First-principles data

[RPBE//rev-vdW-DF2] dissociation of adsorbed CH3CC into adsorbed CH2CC and H on Mo(110) (remark: not checked against measurements): reaction energy (each species adsorbed separately) = 0.28 eV
[RPBE on rescaled r2SCAN geometries] osmium [P6_3/mmc, #194], isolated [2-1-10] wire in vacuum, 1.53 nm in diameter,, 36 atoms per repeat, 300 K, current along the wire (remark: not checked against measurements): ballistic conductance = 34.1 G₀, ballistic conductance per cross-sectional area = 1.41 ×10¹⁵ S/m², ratio to the bulk's ballistic conductance per area = 1.20, ratio to the bulk's conductivity (at the same constant relaxation time) = 0.812
[HSE06 hybrid DFT] SiO2 on Si(001) (model 3), Si dangling bond (backed by three Si, a centre of the Pb family) near the interface, 0.9 Å into the Si from interface 1 (remark: one site in one model; this method failed its lab check): effective correlation energy U (charge 0) = 0.86 eV
[LC-ωPBE-D3(BJ)/SMD//B3LYP-D4] the aqueous cleavage of the Si-N bond of Si(NH2)F2-NHSiH3 (a cluster model of silicon nitride) by HF, 3 further explicit waters, etchant at 1 mol/L, associative path (remark: this method missed its lab check; ωB97M-V's Si-N barriers are far below those from measured etch rates): Gibbs energy barrier at 25 °C (largest rise from the reactants or any minimum reached first) = 42.0 kJ/mol, log10 of the Eyring rate per bond in s⁻¹ (25 °C, 1 mol/L of etchant) = 5.4
[RPBE] diffusion of the pair of substitutional Al and a vacancy on Ti sites along the Σ3 (112)[1-10] symmetric tilt grain boundary in rock-salt TiN (remark: not checked against measurements): segregation energy from the same defect in bulk TiN (negative if bound) = -0.45 eV
[r2SCAN meta-GGA] a-InGaZnO4 (low density, 5.53 g/cc), Ga atom (bonded to 4 O; 2.82 Å from the defect) at an O vacancy holding one H (charge -1; as H on metal; the missing O was bonded to 1 In, 1 Ga and 1 Zn; nearest metals Zn at 1.8 Å, In at 2.4 Å, Ga at 2.8 Å, In at 2.9 Å and Zn at 3.0 Å) (remark: such values missed their lab check; a learned potential made the glass; metals trap two of the electrons, and in HSE06 such forms are almost never as stable as charge +1; includes a lasting rearrangement of the glass): quadrupole coupling C_Q of ⁷¹Ga = 24.5 MHz, field-gradient asymmetry η = 0.65
[r2SCAN+rVV10//rev-vdW-DF2] elementary step SiI3CH3(ad) → CH3(ad) + SiI3(ad) on TiSi(210) terminated by Si atoms (axis order b < c < a) (remark: the same calculation in rev-vdW-DF2 missed its lab check; only an estimate, as no saddle converged; further bonds break past the saddle): energy of the transition state relative to the gas-phase reactant = -0.38 eV
[CCSD(T)//PBE0-D3(BJ)] gas-phase reaction Zr(MeCp)2Me(OMe) + NH3 → Zr(MeCp)Me(NH2)(OMe) + MeCpH (remark: not checked against measurements): reaction enthalpy at 298 K = 92.4 kJ/mol